First-principles data

methylated amorphous SiO₂ as a model for SiOCH, with 2.8 Si–CH₃ nm⁻² and 1.4 OH nm⁻², SiH2I2 adsorbed on a full inhibitor layer of (dimethylamino)trimethylsilane (bound by SiMe3(NMe2) + H* → SiC3H9* + C2H7N; 0.7 per nm²), 1.45 nm² supercell
functional: r2SCAN+rVV10
remark: one patch of a glass that a learned potential made; the slab may have a lower form
shortest distance from the molecule's I to the surface's H: 2.97 Å
height of the precursor's Si relative to the undisturbed layer's topmost non-H atom: -2.7 Å
total Bader charge of the adsorbed molecule: 0.06 e